Simulation summary

Calculations on one H2S molecule on free-standing monolayer 1H-MoS2 with a vacancy of one Mo and all its six S neighbours with HSE06-D3(BJ) on r²SCAN+rVV10 geometries (remark: r2SCAN+rVV10 missed its lab check on the few such cases measured; the empty opening is metastable; one such state, which may not be the lowest) yield an energy of the dissociated, chemisorbed fragments relative to the free molecule of -4.05 eV.